substitutional defect Rh_Mo in an unsupported 2H-MoTe₂ sheet one monolayer thick; rev-vdW-DF2 (remark: a lower bound, as the guest's own compounds aren't counted; not checked against measurements); formation energy when neutral (Mo-rich, with Rh from fcc Rh) 1.25 eV; formation energy when neutral (Te-rich, with Rh from fcc Rh) 0.72 eV
NaCl-type Al₀.₆₇Sc₀.₃₃N with Hf on 18.8% of cation sites, compensated by 6.25% cation-site vacancies, zero stress, one Al₂₀Sc₁₆Hf₉N₄₈ special quasirandom structure (SQS); r²SCAN+rVV10; volume per cation site 20.36 Å³
substitutional Ta at a site 2.1 Å below the Cu(111) surface; RPBE on rescaled rev-vdW-DF2 geometries (remark: the same calculation in rev-vdW-DF2 missed its lab check on pure metals); substitution energy (Ta taken from solid Ta, Cu returned to solid Cu) 1.21 eV; segregation energy (from the like site 4.1 Å deep, negative if this site is favored) 0.05 eV
the gas-phase dissociative electron attachment e⁻ + GaHI2 → GaHI⁻ + I; B2GP-PLYP-D3(BJ)//ωB97X-D3(BJ) (remark: not checked against measurements); thermochemical threshold energy at 0 K 0.96 eV
gas-phase bond cleavage in GeF₂Br⁻ yielding GeFBr + F⁻; ωB97M-V//ωB97X-D3(BJ) (remark: not checked against measurements); dissociation energy at 0 K 3.57 eV
single H2O inserted into amorphous In-Ga-Zn oxide (5:1:6 cation ratio) as an intact molecule or an OH pair, at a site beside a void where it rests at charge 0 as two hydroxyls, with O bonded to In at 2.16 Å, In at 2.23 Å, Zn at 2.42 Å, and O bonded to In at 2.17 Å, Zn at 2.19 Å, In at 2.25 Å, Fermi level at the conduction band minimum, against water vapour; hybrid DFT (HSE06) (remark: a learned potential made the glass; not checked against measurements, and a related check on crystals missed; without dispersion; one site in one model); formation energy (charge 0) -0.75 eV
gaseous B(NH3), name: ammineboron; ωB97M-V//ωB97X-D3(BJ) (remark: not checked against measurements; the neutral has a lower form); vertical ionization energy 5.84 eV; adiabatic ionization energy 5.77 eV; adiabatic electron affinity (the anion is in loosely held pieces) 3.75 eV
a-Al₂O₃ with an OH site density of 7.2 sites/nm², MoO2Cl2 adsorbed on a full inhibitor layer of chlorotrimethylsilane (bound by SiMe3Cl + H* → SiC3H9* + HCl; 2.7 per nm²), less one molecule per cell,, simulation cell cross-section 1.11 nm²; ωB97M-V//r²SCAN+rVV10 (remark: not checked against measurements; one patch of a glass that a learned potential made; the slab has a lower form); molecular adsorption energy (negative if bound) -1.18 eV
Cu in place of one Si atom 1.4 Å below the Si-terminated NiSi2(111) surface; BEEF-vdW on rescaled rev-vdW-DF2 geometries (remark: the same calculation in rev-vdW-DF2 missed its lab check on pure metals); substitution energy (Cu taken from solid Cu, Si returned to solid Si) 0.22 eV; segregation energy (from the like site 4.6 Å deep, negative if this site is favored) 0.44 eV
HfSiO4 (I41/amd), interstitial H, charge 0, spin 1/2, about C2 symmetry, nucleus: Hf with 8 O at 2.11 to 2.29 Å, 2.87 Å from the atom with the most spin, mean of 2 alike; r²SCAN on HSE06 geometries (remark: this charge is never the stable one); net spin on the atom (in its Voronoi cell) -0.002 electrons
Rh (rhodium) (Fm-3m, #225), interstitial H at the 60° dislocation with Burgers vector b = 1/2⟨110⟩, b = 1/2⟨110⟩, line direction ⟨110⟩, slip plane (111), defect spacing of 8.0 Å along the line; RPBE on PBEsol geometries (remark: the same calculation in r2SCAN missed its lab check in other metals); binding energy to the dislocation (positive if they attract) 0.21 eV
unsupported (100) nanosheet comprising 6 cationic layers of orthorhombic Pca21-Hf₀.₅Zr₀.₅O₂, 3 H₂O adsorbed for every 26 Å² of each face, alternately stacked Hf and Zr planes, polar direction parallel to c; one-shot HSE06 on r²SCAN+rVV10 orbitals and geometries (remark: not checked against measurements; some molecules are loosely bound and turn easily; sensitive to the arrangement of H; the k-mesh can miss a band edge); electron affinity (from the bulk band edge, polarization's positive face) 0.30 eV; electron affinity (from the bulk band edge, polarization's negative face) 1.60 eV
a-In–Ga–Zn–O with cation ratio In:Ga:Zn = 2:1:1, In atom (neighbours O at 2.03, 2.12, 2.15, 2.16 and 2.47 Å; nearest metal Ga at 3.10 Å; 2.49 Å from the defect) at an O vacancy (charge +1; the missing O was bonded to 3 In and 1 Zn; nearest metals In at 1.4 Å, In at 2.5 Å, In at 2.6 Å, Zn at 2.6 Å and Zn at 3.6 Å); LAK on r²SCAN geometries (remark: a learned potential made the glass; it may ionize in a larger cell; this form is never the stable one in HSE06); net s spin on the atom (in its PAW sphere) 0.014 electrons; net p spin on the atom (in its PAW sphere) 0.003 electrons; net d spin on the atom (in its PAW sphere) 0.002 electrons
gas-phase reaction CaCp2 → CaCp + Cp; r²SCAN-D4//PBE0-D3(BJ) (remark: not checked against measurements); bond dissociation enthalpy at 298 K 382.3 kJ/mol
hydroxyl-covered monoclinic HfO₂(-111) with OH densities of 2.3 nm⁻² (terminal) and 2.3 nm⁻² (bridging), F atom (bonded to C; one of 2 alike) of intact adsorbed CHF3, areal coverage of 0.76 per square nanometer; r²SCAN+rVV10; bond length F-C 1.32 Å; height above the adsorbate-free surface's top heavy atom 2.3 Å
isolated system of one neutral chlorine atom and one neutral krypton atom, most stable electronic state found; scalar-relativistic r²SCAN; energy of the next electron configuration found above the lowest (0.2 Å apart) 0.98 eV; energy of the next electron configuration found above the lowest (0.25 Å apart) 0.37 eV; energy of the next electron configuration found above the lowest (0.35 Å apart) 0.58 eV; energy of the next electron configuration found above the lowest (0.4 Å apart) 0.51 eV; energy of the next electron configuration found above the lowest (0.45 Å apart) 0.56 eV; energy of the next electron configuration found above the lowest (0.5 Å apart) 0.69 eV